Simulation summary

Q: What does v2-sregTM give for the (100) surface plane of CeIrGe3 (I4mm) (d_slab = 4.4 Å)?
A: The net moment is 0.17 μB per atom.

Q: What does r2SCAN meta-GGA give for an Al-on-Zn substitution (Al_Zn) (site 1 of 3) in ordered Mg1.5Zn1.5La (R3m) (substituted fraction x = 1/12)?
A: The lattice constant a is 5.073 Å, the lattice constant c is 24.84 Å, the mean distance from the doped site to its 8 nearest neighbours is 3.069 Å and the change in volume per atom is 0.309 %.

Q: What does HSE06 hybrid DFT give for the (10-11) surface plane of Au7Ag6 (R-3m) (d_slab = 4.6 Å) (remark: doubtful: it includes the strain energy of another functional's geometry)?
A: The surface energy is 0.80 J/m².

Task: estimate the DFT (PBEsol) result for RaSr2S3 (P-3m1).
Answer: hole mass (harmonic mean over directions) 0.591 m_e, shear modulus (Hill average) 29.43 GPa, Young's modulus (Hill average) 73.53 GPa, elastic constant C11 83.61 GPa and elastic constant C12 26.16 GPa

Q: What does DFT-LDA give for the (110) surface of LiTaCoAl (F-43m) (12.5 Å film) (remark: doubtful: it includes the strain energy of another functional's geometry)?
A: The surface energy is 2.47 J/m².

Q: What does r2SCAN+D3(BJ) give for ordered GaSe0.75S0.25 (Pmc2_1)?
A: The lattice constant a is 3.711 Å, the lattice constant b is 6.423 Å and the lattice constant c is 16.02 Å.

Q: What does r2SCAN meta-GGA give for a Ga-on-Ge substitution (Ga_Ge) in TaMn2Ge (P4/mmm) (dopant: Ga, 25%)?
A: The density of states within about 0.4 eV of the Fermi level is 0.432 states/eV per atom, the spin polarisation near the Fermi level is -69.62 %, the net spin moment of the cell is 4.901 μB and the largest spin moment on one atom is 0.830 μB.

Task: estimate the DFT (PBEsol) result for Ti3CoIr2Rh3Al3 (Imm2).
Answer: density of states within about 0.4 eV of the Fermi level 0.430 states/eV per atom, shear modulus (Hill average) 105.2 GPa, Young's modulus (Hill average) 272.9 GPa, highest zone-centre vibration of the computed cell 355.0 cm⁻¹, energy of mixing from TiIrRhAl and TiCoRhAl in the I-4m2 structure 4.908 meV/atom and Poisson's ratio (Hill average) 0.297

Q: What does r2SCAN+rVV10+SOC give for Cu3Au5In (Imm2)?
A: The density of states within about 0.4 eV of the Fermi level is 0.305 states/eV per atom and the energy of mixing from Cu8In and Au8In in the I4/mmm structure is -28.73 meV/atom.

Task: estimate the PET-OMat-S (machine-learned potential) result for the (11-20) surface plane of MgCo4Ga3 (R-3m) (d_slab = 6.1 Å).
Answer: surface energy 1.53 J/m²

Task: estimate the HISS result for the (010) surface plane of Rb3LuF6 (C2/m) (d_slab = 6.6 Å).
Answer: electron affinity 1.10 eV

Q: What does SevenNet-l3i5 (machine-learned potential) give for TaSi2C3 (Cmc21)?
A: The energy of formation is -0.10 eV per atom.

Task: estimate the rMS-RPBEl result for the (11-20) surface plane of C40 vanadium disilicide (P6_422) (d_slab = 9.8 Å).
Answer: work function 4.17 eV
Measurements on VSi2 (P6222) find a work function of 3.2 eV (298 K).

Task: estimate the PET-OMAD-S (machine-learned potential) result for Cd2Ga8Sb8TeS (Pm).
Answer: volume 28.6 Å³ per atom

Task: estimate the vdW-DF3-opt1 result for Nb2Ni (I4/mcm).
Answer: density of states within about 0.2 eV of the Fermi level 1.211 states/eV per atom

Q: What does HSE06 hybrid DFT give for a P-on-Si substitution (P_Si) (site 2 of 5) in Ge9Si5 (Cm) (substituted fraction x = 1/15)?
A: The calculated widest gap near the Fermi level is 0.965 eV and the calculated gap between filled and empty levels is 0.000 eV.

Task: estimate the r2SCAN meta-GGA result for a neutral vacant Ir site (Va_Ir) in Ca5Ir2Bi (Fmmm) (32-site supercell).
Answer: largest shift of a host atom 0.236 Å

Task: estimate the r2SCAN meta-GGA result for an Al-on-Ge substitution (Al_Ge) in Mn2Co3Ge (P-3m1) (substituted fraction x = 1/6).
Answer: density of states within about 0.4 eV of the Fermi level 0.556 states/eV per atom, spin polarisation near the Fermi level 53.34 %, net spin moment of the cell 53.12 μB and largest spin moment on one atom 3.197 μB

Q: What does WC give for the (010) surface of Rb2Se5 (C2/m) (12.7 Å film)?
A: The surface energy is 0.30 J/m².

Q: What does r2SCAN+D4+SOC give for a Bi-on-Cd substitution (Bi_Cd) (site 3 of 4) in Cd4Zn2Se3Te3 (P3m1) (substituted fraction x = 1/12) (remark: doubtful: it includes the strain energy of another functional's geometry)?
A: The substitution energy is 2.26 eV.

Task: estimate the PET-OMat-S (machine-learned potential) result for La6Hf2Sc (Immm).
Answer: volume 31.6 Å³ per atom

Task: estimate the MACE-MPA-0 (machine-learned potential) result for a neutral Pd-on-Co antisite (Pd_Co) in Co3PdNi3 (R3) (supercell size: 28 atoms, reference: pure elements).
Answer: defect formation energy 0.15 eV

Task: estimate the r2SCAN+SOC result for a Zr-on-Hf substitution (Zr_Hf) (site 2 of 4) in Hf4S3Se4Te (P3m1) (substituted fraction x = 1/12).
Answer: density of states within about 0.4 eV of the Fermi level 0.191 states/eV per atom

Q: What does vdW-DF3-opt2 give for a Cr-on-Hf substitution (Cr_Hf) in hexagonal hafnium diboride (dopant: Cr, 12.5%)?
A: The density of states within about 0.4 eV of the Fermi level is 0.217 states/eV per atom.